Simulation summary

Q: What does r2SCAN+rVV10//rev-vdW-DF2 give for hydrogen abstraction from Ta(CH3CH(CH2)CH3)I4* by the Al-terminated Al3Ta(110) surface to form Ta(CH3C(CH2)CH3)I4* and H* (remark: this method puts whole depositions too far uphill)?
A: The reaction energy relative to isolated adsorbed species, without coadsorbate interactions is 0.61 eV.

Task: estimate the optB88-vdW//rev-vdW-DF2 result for the step Mo(OH)* + H* ⟶ H2O* + Mo* on the Mo(110) slab (remark: this method puts whole depositions too far uphill).
Answer: reaction energy relative to isolated adsorbed species, without coadsorbate interactions 1.08 eV